Calculated properties

When trigonal Mg2Sc7 [P-31m, no. 162] is calculated with r2SCAN, the ħω_p is 1.80 eV, the rms band velocity at the Fermi level is 1.82 ×10⁵ m/s, the λ × ρ0 is 32.3 ×10⁻¹⁶ Ω m², the ωp,min is 1.45 eV, the maximum plasma frequency is 1.95 eV and the ρλ product along the best axis is 28.9 ×10⁻¹⁶ Ω m².